Within ωB97X-D3(BJ), gaseous Ni(CO)⁺ (doublet, cation of: carbonylnickel) is found to have a harmonic normal-mode frequency no. 1 of 4 counted from the lowest of 299 cm-1, a harmonic normal-mode frequency no. 2 of 4 counted from the lowest of 299 cm-1, a harmonic normal-mode frequency no. 3 of 4 counted from the lowest of 343 cm-1 and a harmonic normal-mode frequency no. 4 of 4 counted from the lowest of 2338 cm-1.
Within HSE06 at r²SCAN's lattice, Au on Si's site next to B on Si's site in diamond cubic Si [Fd-3m] (charge 0, Cs but nearly C3v symmetry, local vibrational mode: the 2nd highest of 2) (remark: the ground state's spin is unsure; another spin is lower in r2SCAN) is found to have a vibrational wavenumber in the harmonic approximation using a cell with 64 sites and a single k point of 648 cm-1.
Within r²SCAN, v_O-C_Si in alpha-quartz SiO2 [P3221] (charge -2, C1 symmetry, local vibrational mode: the only one, mostly of atoms other than the defect's C, in a phonon gap) (remark: its lab check passed, but had no case like this; the structure may be metastable in r2SCAN) is found to have an ω_harm of 965 cm-1 and a harmonic vibrational wavenumber after ¹²C → ¹³C isotopic substitution of the defect's C of 960 cm-1.
H_i-C_O in ordered Hf0.5Zr0.5O2 [Pc] (polar orthorhombic phase, Hf and Zr in alternate (001) planes, charge -1, at a 4-fold site of O, C1 symmetry, local vibrational mode: the 3rd highest of 3) was studied in RPBE at r²SCAN's lattice (remark: its lab check passed, but had no case like this; may lie within the host's longitudinal optical band), where its ω_harm equals 779 cm-1.
Within r²SCAN+rVV10, the band of the bend of OH bonded to Hf (3 modes per cell) at the reacting site before the step O-H* + HfI4 → O-HfI3* + HI on hydroxylated monoclinic HfO2(-111) with terminal and bridging OH densities of 2.3 and 2.3 nm⁻² respectively (1.3 nm² surface cell) (remark: such values missed their lab check in r2SCAN+rVV10) is found to have an intensity-weighted centroid of the harmonic frequencies of 693 cm-1 and a harmonic frequency with H replaced by D of 501 cm-1.
Within r²SCAN, O_i-H_i in α-Al2O3 [R-3c] (charge -1, C1 symmetry, local vibrational mode: the highest of 5, mainly a stretch of O-H) (remark: rough, as the stretch pulls hard on its neighbours) is found to have an ω_harm of 3038 cm-1, a vibrational wavenumber in the harmonic approximation using a cell with 80 sites and a single k point of 2961 cm-1, an ω_harm (defect H → D) of 2213 cm-1 and an ω_harm (¹⁶O→¹⁸O, one O at 0.99 Å from defect H) of 3029 cm-1.
P_N-Ca_Ga in wurtzite GaN [P63mc] (charge +1, C1 symmetry, local vibrational mode: the 3rd highest of 3, in a phonon gap) was studied in r²SCAN (remark: its lab check passed, but had no case like this), where its ω_harm equals 443 cm-1.
Within HSE06 at r²SCAN's lattice, C on O's site next to Ge on In's site in bixbyite In2O3 [Ia-3] (charge +3, C1 symmetry, local vibrational mode: the 3rd highest of 4) (remark: its lab check passed, but had no case like this) is found to have an ω_harm of 854 cm-1.
The band of the scissor of SiH2 bonded to Ge and Si (one mode per cell) at the reacting site after the step Si2H6(g) → Si2H5* + H* (at two bonded surface atoms (bare Ge and bare Ge)) on otherwise H-covered Ge(110) (1.4 nm² cell) was studied in PBEsol (remark: the product may have lower forms), where its harmonic vibrational wavenumber ν̃ equals 855 cm-1.
Within PBEsol at r²SCAN's lattice, H_i-v_Al in wurtzite AlN [P63mc] (charge -2, Cs symmetry, local vibrational mode: the highest of 3, mainly a stretch of N-H) is found to have an ω_harm of 3077 cm-1.
Within PBEsol, the band of the N-H stretch of weakly hydrogen-bonded NH bonded to two Si (2 modes per cell) at the reacting site before the step N-H* + SiH2I2 → N-SiH2I* + HI on β-Si3N4(0001) with 6.0 NH2/nm² and 6.0 NH/nm² (1.5 nm² surface cell) (remark: such values missed their lab check in r2SCAN+rVV10) is found to have an intensity-weighted centroid of the harmonic frequencies of 3162 cm-1.
gaseous WOBr⁺ (triplet, cation of: bromooxotungsten) was studied in ωB97X-D3(BJ), where its harmonic normal-mode frequency no. 1 of 3 counted from the lowest equals 191 cm-1, its harmonic normal-mode frequency no. 2 of 3 counted from the lowest equals 328 cm-1 and its harmonic normal-mode frequency no. 3 of 3 counted from the lowest equals 1145 cm-1.
O_i-N_C in 4H-SiC (4H polytype, charge +1, Cs symmetry, local vibrational mode: the highest of 2, an asymmetric C-O-Si stretch) was studied in RPBE at r²SCAN's lattice, where its ω_harm equals 1225 cm-1.
gaseous NBr3⁺ (doublet, cation of: nitrogen tribromide) was studied in ωB97X-D3(BJ), where its harmonic normal-mode frequency no. 1 of 6 counted from the lowest equals 168 cm-1, its harmonic normal-mode frequency no. 2 of 6 counted from the lowest equals 169 cm-1, its harmonic normal-mode frequency no. 3 of 6 counted from the lowest equals 181 cm-1, its harmonic normal-mode frequency no. 4 of 6 counted from the lowest equals 315 cm-1, its harmonic normal-mode frequency no. 5 of 6 counted from the lowest equals 807 cm-1 and its harmonic normal-mode frequency no. 6 of 6 counted from the lowest equals 807 cm-1.
A gain peak (mostly the O-H stretch of OH bonded to three Zn) in the infrared difference spectrum (after less before, reacting groups only, field normal to the surface, 20 cm-1 line width) of the step O-H* + MoO2Cl2 → O-MoO2Cl* + HCl on ZnO(0001) (wurtzite, hydroxylated, bridging OH 5.6/nm²) (1.1 nm² surface cell) was studied in r²SCAN+rVV10 (remark: such values missed their lab check in r2SCAN+rVV10; the slab has an unscreened polarization field; the product may have lower forms), where its harmonic vibrational wavenumber ν̃ equals 3785 cm-1.
The band of the bend of OH bonded to In and Zn (the higher in wavenumber of 2 such; one mode per cell) on OH-terminated amorphous InGaZnO4 (6.9 OH nm⁻²) (1.2 nm² surface cell) was studied in PBEsol (remark: such values missed their lab check in r2SCAN+rVV10; one small patch, and a learned potential made the glass), where its harmonic vibrational wavenumber ν̃ equals 898 cm-1.
Within ωB97X-D3(BJ), gaseous LuOCl⁺ (doublet, cation of: chlorooxolutetium) is found to have a harmonic normal-mode frequency no. 1 of 3 counted from the lowest of 105 cm-1, a harmonic normal-mode frequency no. 2 of 3 counted from the lowest of 417 cm-1 and a harmonic normal-mode frequency no. 3 of 3 counted from the lowest of 634 cm-1.
Al_La in A-type La2O3 (charge 0, C3 but nearly C3v symmetry, local vibrational mode: the 3rd highest of 3, mainly a stretch of O-Al) was studied in HSE06 at r²SCAN's lattice (remark: its lab check passed, but had no case like this), where its ω_harm equals 610 cm-1.
Within RPBE at r²SCAN's lattice, C on O's site next to interstitial H in β-Ga2O3 [C2/m] (charge +3, at a 3-fold site of O, C1 but nearly Cs symmetry, local vibrational mode: the 3rd highest of 5, a bend or wag of H across its bond to C) is found to have an ω_harm of 1311 cm-1.
Within rev-vdW-DF2, the band of the rock of CH3 bonded to Si (mixed with the rock of CH3 bonded to Ru and Si; one mode per cell) at the reacting site before the step Cl* + SiMe3* → SiMe3Cl (earlier: SiMe3Cl dissociates at its bond to Cl) on clean Ru(0001) (1.0 nm² surface cell) (remark: such values missed their lab check in r2SCAN+rVV10) is found to have a harmonic vibrational wavenumber ν̃ of 803 cm-1.
The band of the bend of PH bonded to two In and P (the higher in wavenumber of 2 such; 4 modes per cell) on InP(100)-(2×2), ending in P dimers with one H each (1.4 nm² surface cell) was studied in rev-vdW-DF2, where its intensity-weighted centroid of the harmonic frequencies equals 717 cm-1.
gaseous SiF(SH)⁻ (doublet, anion of: fluoro(sulfanyl)silicon) was studied in ωB97X-D3(BJ), where its harmonic normal-mode frequency no. 1 of 6 counted from the lowest equals 159 cm-1, its harmonic normal-mode frequency no. 2 of 6 counted from the lowest equals 229 cm-1, its harmonic normal-mode frequency no. 3 of 6 counted from the lowest equals 382 cm-1, its harmonic normal-mode frequency no. 4 of 6 counted from the lowest equals 603 cm-1, its harmonic normal-mode frequency no. 5 of 6 counted from the lowest equals 681 cm-1 and its harmonic normal-mode frequency no. 6 of 6 counted from the lowest equals 2688 cm-1.
Within ωB97X-D3(BJ), gaseous SiClI2 (name: chlorodiiodosilyl radical) is found to have a harmonic normal-mode frequency no. 1 of 6 counted from the lowest of 79 cm-1, a harmonic normal-mode frequency no. 2 of 6 counted from the lowest of 118 cm-1, a harmonic normal-mode frequency no. 3 of 6 counted from the lowest of 163 cm-1, a harmonic normal-mode frequency no. 4 of 6 counted from the lowest of 326 cm-1, a harmonic normal-mode frequency no. 5 of 6 counted from the lowest of 439 cm-1 and a harmonic normal-mode frequency no. 6 of 6 counted from the lowest of 565 cm-1.
Within ωB97X-D3(BJ), gaseous CCl2Br (name: bromodichloromethyl radical) is found to have a harmonic normal-mode frequency no. 1 of 6 counted from the lowest of 227 cm-1, a harmonic normal-mode frequency no. 2 of 6 counted from the lowest of 239 cm-1, a harmonic normal-mode frequency no. 3 of 6 counted from the lowest of 276 cm-1, a harmonic normal-mode frequency no. 4 of 6 counted from the lowest of 447 cm-1, a harmonic normal-mode frequency no. 5 of 6 counted from the lowest of 895 cm-1 and a harmonic normal-mode frequency no. 6 of 6 counted from the lowest of 948 cm-1.